Calculated properties

Q: What does r²SCAN+rVV10 give for GaTi6VO16 (space group Pm, #6)?
A: The crystallographic density Dx is 4.47 g/cm^3 and the cohesive energy is 6.56 eV/atom.